Simulation summary

AuCuSe (Cmcm) | DFT (r2SCAN) | crystallographic density Dx: 9.263 g/cm³ | ⟨dNN⟩: 2.446 Å | unit-cell parameter a: 4.043 Å | lattice parameter b: 7.587 Å | cell parameter along the c axis: 7.937 Å | average Se-site bond length (5 nearest neighbors): 2.448 Å
rhombohedral SrPtBr6 (No. 148) | DFT (LDA) | theoretical minimum vertical band gap: 1.340 eV